Computed values

Compound	Method	Theoretical VBM–CBM gap [eV]
Ruddlesden-Popper Ba2ZrO4	GGA-PBEsol	3.04